First-principles data

According to optB86b-vdW, Pb(In) (6-fold site) in orthorhombic In2Ba2O5 (on 1 of 8 sublattice sites) (remark: doubtful) has a net spin magnetic moment per cell of 0.094 Bohr magnetons and a maximum atom-resolved spin moment of 0.023 Bohr magnetons.